First-principles data

gas-phase dissociative ionization e⁻ + Ta(O)Me2 → TaMe2 + O⁺ + 2 e⁻ by B2GP-PLYP-D3(BJ)//ωB97X-D3(BJ) (remark: not checked against measurements; spin-contaminated) -> thermochemical threshold at 0 K 22.11 eV
amorphous SiO2 of low density, reaction Si-O + HF → Si-F + H-O of one molecule with one Si-O bond, at one 1.62 Å bond picked as typical, with the attacked Si bonded to 4 O, and the leaving O to 2 Si at an angle of 129° to the bond by PBE0-D3(BJ) on r2SCAN+rVV10 geometries (remark: barely checked against measurements; the glass is a bond-switching model; probably about 0.2 eV too low, to judge by coupled cluster on molecules) -> transition state energy ETS (referenced to the free gas and pristine glass) 1.01 eV, ΔE‡ relative to the molecule's lowest minimum beside the bond 1.39 eV
bare W(110), reacted tricarbonyl(1,3-cyclohexadiene)ruthenium (split into C8H8O2Ru (on W) and CO (on W)), coverage 0.88 per nm² by r2SCAN on r2SCAN+rVV10 geometries (remark: other products may be lower) -> work function of the adsorbate-covered surface 4.36 eV
reaction Mo(C6H6)2(g) + 4 SiHCl3(g) → MoSi2(s) + 2 C6H6(g) + 2 SiCl4(g) + 4 HCl(g) by r2SCAN+rVV10//rev-vdW-DF2 (remark: this method missed its lab check, putting depositions too far uphill) -> ΔE_rxn (electronic) 0.18 eV, ΔrG at 200 °C, pi = 1 bar for every gas -1.62 eV, ΔrG at 300 °C, pi = 1 bar for every gas -1.98 eV, ΔrG at 400 °C, pi = 1 bar for every gas -2.34 eV
Bi adatom on free-standing single-layer hexagonal BN with a four-atom vacancy (one N plus its three nearest neighbours) whose 6 rim atoms are singly H-terminated by HSE06+rVV10 on r2SCAN+rVV10 geometries (remark: not checked against measurements; assumes that the spin changes freely) -> Eb for penetration through the sheet, from the landing site 2.66 eV
amorphous Si3N4 film surface with NH2 and NH site densities of 4.3 and 4.3 nm⁻², respectively, reaction N-H* + HfCl4 → N-HfCl3* + HCl at a full inhibitor layer of 1,2,4-triazole (bound by triazole + NH2* → C2H2N3* + NH3; 3.4 per nm²), less one molecule per cell,, 1.16 nm² cell, gas at 10 Pa by transition-state theory on ωB97M-V//r2SCAN+rVV10 (remark: not checked against measurements; an unconfirmed saddle; its edge-sharing tetrahedra may be unusually reactive; one patch of a glass that a learned potential made; the slab has a lower form; with estimated vibrations) -> log10 of the rate constant from the adsorbed state in s⁻¹ at 250 °C -9.8
substrate-free Hf0.5Zr0.5O2 film 8 cation layers thick, cut parallel to the (112) plane of the tetragonal P42/nmc crystal, indexed on a 3.6 × 3.6 × 5.2 Å cell, Hf and Zr in alternate planes, at -3% biaxial strain, bare by r2SCAN+rVV10 (remark: this method missed its lab check; the film left that phase as it relaxed, and what it became depends on the search) -> deviation of the cation interplanar spacing d_1,2 from its bulk value (planes indexed from the surface, averaged over the two film surfaces) -10.4 %, deviation of the cation interplanar spacing d_2,3 from its bulk value (planes indexed from the surface, averaged over the two film surfaces) 6.5 %, deviation of the cation interplanar spacing d_3,4 from its bulk value (planes indexed from the surface, averaged over the two film surfaces) 7.4 %, deviation of the cation interplanar spacing d_4,5 from its bulk value (planes indexed from the surface, averaged over the two film surfaces) 3.3 %
nitrogen incorporated in place of oxygen in an amorphous oxide of In, Ga and Zn in the atomic ratio 3:2:1, at an O site originally bonded to Zn at 2.01 Å, In at 2.04 Å, In at 2.10 Å by r²SCAN (remark: a learned potential made the glass; not checked against measurements, and a related check on crystals missed; one site in one model) -> reaction energy for filling the oxygen vacancy with ½N2 (charge state 0 → -1, Fermi level at the CBM, negative if favorable) 1.09 eV, reaction energy for filling the oxygen vacancy with ½N2 (charge state +2 → -1, Fermi level at the CBM, negative if favorable) 1.51 eV